DFT results

DFT-PBEsol predicts that the Ge1 Mn1 Ta1(10-10) surface (P-62m, No. 189) (22.2 Å thin film) has a surface energy of 2.72 J/m2. DFT-PBEsol gives the Al1 Fe2(100) surface (I4/mmm, No. 139) (5.7 Å thin film) a surface energy of 2.58 J/m2. DFT (r2SCAN) predicts that the Ag1 Cs1 Se4(001) surface (P212121, No. 19) (13.9 Å thin film) has a surface energy of 0.13 J/m2. HISS gives the Al5 Co1 Cu4(010) surface (C2/m, No. 12) (8.0 Å thin film) (remark: doubtful: it includes the strain energy of another functional's geometry) a surface energy of 1.63 J/m2. SevenNet-l3i5 (machine-learned potential) gives the Mg5 Zr4(100) surface (I4/mmm, No. 139) (9.8 Å thin film) a surface energy of 0.87 J/m2. hybrid DFT (HSE06) predicts that the Be1 S2 Zn1(110) surface (I-42d, No. 122) (5.4 Å thin film) has a surface energy of 0.58 J/m2. r²SCAN+SOC predicts that the Ag2 Cd1 S3 Si1 Te1(010) surface (Cm, No. 8) (11.8 Å thin film) (remark: doubtful: it includes the strain energy of another functional's geometry) has a surface energy of 0.36 J/m2. hybrid DFT (HSE06) gives the Ag2 Ba1 Sn2(100) surface (I4/mmm, No. 139) (4.8 Å thin film) (remark: doubtful: it includes the strain energy of another functional's geometry) a surface energy of 0.70 J/m2. hybrid DFT (HSE06) predicts that the Co2 Ge2 La2 N1(010) surface (C2/m, No. 12) (3.9 Å thin film) (remark: doubtful: it includes the strain energy of another functional's geometry) has a surface energy of 1.35 J/m2. DFT-PBEsol predicts that the Co2 Ga2 Y1(100) surface (P4/nmm, No. 129) (4.0 Å thin film) has a surface energy of 1.45 J/m2. hybrid DFT (HSE06) gives the Ag1 Mo5(100) surface (P2/m, No. 10) (10.7 Å thin film) (remark: doubtful: it includes the strain energy of another functional's geometry) a surface energy of 2.91 J/m2. BEEF-vdW predicts that the As1 In3 S1 Se2(100) surface (Pmn21, No. 31) (8.2 Å thin film) (remark: doubtful: it includes the strain energy of another functional's geometry) has a surface energy of 0.34 J/m2.